According to DFT-r2SCAN, SnOsPa in P-62m, hexagonal has a DOS at the Fermi level (SOC included) of 0.45 per eV per atom.

According to DFT-r2SCAN, SnInBa4 in C2/c, monoclinic has a DOS at the Fermi level (SOC included) of 0.43 per eV per atom.

At the DFT-r2SCAN level, CuTiSnS4 in Imma shows a DOS at the Fermi level (SOC included) of 0.29 per eV per atom.

At the DFT-r2SCAN level, Ir5CuS8 in F-43m, cubic shows a DOS at the Fermi level (SOC included) of 0.44 per eV per atom and a cohesive energy Ec including the spin-orbit interaction of 4.65 eV per atom.

According to DFT-r2SCAN, RuCr4W in F-43m, cubic has a DOS at the Fermi level (SOC included) of 0.79 per eV per atom and a cohesive energy Ec including the spin-orbit interaction of 4.33 eV per atom.

According to DFT-r2SCAN, GaAg6Sb in P4/mmm, tetragonal has a DOS at the Fermi level (SOC included) of 0.29 per eV per atom.

According to DFT-r2SCAN, LaPt4Ga2Al in R-3m has a DOS at the Fermi level (SOC included) of 0.26 per eV per atom.

According to DFT-r2SCAN, Ni5HfP in P4/mmm, tetragonal has a DOS at the Fermi level (SOC included) of 0.53 per eV per atom and a cohesive energy Ec including the spin-orbit interaction of 5.11 eV per atom.

According to DFT-r2SCAN, Cu7Pt4Rh in P-3m1, trigonal has a DOS at the Fermi level (SOC included) of 0.48 per eV per atom and a cohesive energy Ec including the spin-orbit interaction of 4.52 eV per atom.

At the DFT-r2SCAN level, IrNiV6 in Pm-3, cubic shows a DOS at the Fermi level (SOC included) of 0.94 per eV per atom and a cohesive energy Ec including the spin-orbit interaction of 5.20 eV per atom.

According to DFT-r2SCAN, Au2PdMg4 in R-3m, rhombohedral has a DOS at the Fermi level (SOC included) of 0.33 per eV per atom.

At the DFT-r2SCAN level, Rh2Nb3Ta3 in Pmm2, orthorhombic shows a DOS at the Fermi level (SOC included) of 0.47 per eV per atom and a cohesive energy Ec including the spin-orbit interaction of 6.86 eV per atom.

According to DFT-r2SCAN, IrRuCo in Cmcm, orthorhombic has a DOS at the Fermi level (SOC included) of 1.04 per eV per atom and a cohesive energy Ec including the spin-orbit interaction of 5.67 eV per atom.

According to DFT-r2SCAN, Fe2Pt5 in C2/c has a DOS at the Fermi level (SOC included) of 0.64 per eV per atom and a cohesive energy Ec including the spin-orbit interaction of 5.21 eV per atom.

At the DFT-r2SCAN level, Hf3NiPd3As4 in Pm shows a DOS at the Fermi level (SOC included) of 0.08 per eV per atom.

At the DFT-r2SCAN level, Au2SrSb in Cmcm, orthorhombic shows a DOS at the Fermi level (SOC included) of 0.44 per eV per atom.

At the DFT-r2SCAN level, SnAuCa2 in P4/mmm, tetragonal shows a DOS at the Fermi level (SOC included) of 0.36 per eV per atom.

According to DFT-r2SCAN, AuAgSb in F-43m, cubic has a DOS at the Fermi level (SOC included) of 0.34 per eV per atom.

According to r2SCAN+rVV10, LaCaTe2 in P6_3/mmc, hexagonal has a DOS at the Fermi level (SOC included) of 0.12 per eV per atom.

At the DFT-r2SCAN level, TiHf3 in Pmm2, orthorhombic shows a DOS at the Fermi level (SOC included) of 0.71 per eV per atom and a cohesive energy Ec including the spin-orbit interaction of 5.64 eV per atom.

At the DFT-r2SCAN level, IrNi2Sb in P4/mmm, tetragonal shows a DOS at the Fermi level (SOC included) of 0.50 per eV per atom.

According to DFT-r2SCAN, W3V2Nb2 in C2/m, monoclinic has a DOS at the Fermi level (SOC included) of 0.78 per eV per atom and a cohesive energy Ec including the spin-orbit interaction of 6.40 eV per atom.

At the DFT-r2SCAN level, Ta3Si in I-4, tetragonal shows a DOS at the Fermi level (SOC included) of 0.52 per eV per atom and a cohesive energy Ec including the spin-orbit interaction of 7.27 eV per atom.

According to DFT-r2SCAN, V3TaC2 in Imma, orthorhombic has a DOS at the Fermi level (SOC included) of 0.65 per eV per atom and a cohesive energy Ec including the spin-orbit interaction of 6.60 eV per atom.

At the DFT-r2SCAN level, AgHf4N2 in Cmcm, orthorhombic shows a DOS at the Fermi level (SOC included) of 0.32 per eV per atom.

At the DFT-r2SCAN level, Zr5Sb3N in P6_3/mcm, hexagonal shows a DOS at the Fermi level (SOC included) of 0.63 per eV per atom.

According to DFT-r2SCAN, CaFe4Sn6 in I-42m has a DOS at the Fermi level (SOC included) of 0.52 per eV per atom.

According to DFT-r2SCAN, AuAgPdMg in F-43m, cubic has a DOS at the Fermi level (SOC included) of 0.32 per eV per atom.

At the r2SCAN+rVV10 level, Pu2ThRb3S6 in C2/m, monoclinic shows a DOS at the Fermi level (SOC included) of 0.63 per eV per atom.

According to DFT-r2SCAN, Hg3Tb in P6_3/mmc, hexagonal has a DOS at the Fermi level (SOC included) of 0.50 per eV per atom.

According to r2SCAN+U+rVV10, CrTlBr2F in P4/mmm, tetragonal has a DOS at the Fermi level (SOC included) of 0.09 per eV per atom.

According to DFT-r2SCAN, PbTi3C2 in P6_3/mmc, hexagonal has a DOS at the Fermi level (SOC included) of 0.35 per eV per atom.